Computed values

tetragonal YZr$_2$Ti$_2$ (P4/mbm, tetragonal) by r²SCAN (remark: With all its spins parallel, the crystal lies 8.9 meV per spin above this order in r2SCAN, which is far less than in the model. So its spins don't follow the model, and none of these values can be relied on) => mean spins with what they induce (Ti) 0.66 μB
orthorhombic Sc$_6$InSi$_2$ (Immm, orthorhombic) by r²SCAN => calculated band gap 0.00 eV